one-shot HSE06 on r²SCAN+rVV10 orbitals and geometries run on free-standing (001) slab of polar orthorhombic (Pca21) Hf0.5Zr0.5O2 with 6 cation layers, polar axis c, Hf and Zr in alternating planes, 1×2 cell, with 2 OH⁻ on the positive face and 2 H⁺ on the negative face, doped with 2 Ga for Hf and 1 O vacancy per 53 Å² cell, dopants in the outermost cation layer at the positive face (remark: not checked against measurements) finished: E_sol per Ga (β-Ga2O3 → monoclinic HfO2) = 0.068 eV per Ga